First-principles data

compound	symmetry	method	formation energy from the elements [eV per atom]
BeCd3S4	Pmn2_1	r²SCAN+rVV10	-0.89